Calculated properties

Formula & Space group & Case & Method & Thermoelectric power at 300 K and a carrier density of 1e+18 cm⁻³ [uV/K] & Thermoelectric power at 300 K and a carrier density of 1e+19 cm⁻³ [uV/K] \\
\hline
rhombohedral HgIn$_4$P$_4$S & R3m & electrons & r2SCAN + spin-orbit coupling & -181 & -59 \\